DFT results

LaGaO3 (P4/mbm) by DFT-r2SCAN → EFG tensor eigenvalue V_zz for La 18.2 ×10²¹ V/m², EFG asymmetry (La) 0.16, La quadrupolar coupling magnitude 90.5 MHz, max. NQR freq. (La) 19.3 MHz, EFG tensor eigenvalue V_zz for Ga 0.45 ×10²¹ V/m², EFG asymmetry (Ga) 0.00
Ti-Ni-Ru compound Ti4NiRu (P4/mmm, tetragonal) by DFT-r2SCAN → EFG tensor eigenvalue V_zz for Ni -1.16 ×10²¹ V/m², EFG asymmetry (Ni) 0.00, Ni quadrupolar coupling magnitude 4.55 MHz, max. NQR freq. (Ni) 2.27 MHz, EFG tensor eigenvalue V_zz for Ru 0.79 ×10²¹ V/m², EFG asymmetry (Ru) 0.00
Ti3Nb2C4 (C2/m) by DFT-r2SCAN → (ρλ)_max (worst transport axis) 30.6 ×10⁻¹⁶ Ω m²
BaBe2Si2O7 (Pnma) by DFT-r2SCAN → ⟨V_Bader⟩(Ba) 23.8 Å³, ⟨V_Bader⟩(Be) 1.4 Å³, ⟨V_Bader⟩(Si) 2.7 Å³, ⟨V_Bader⟩(O) 14.6 Å³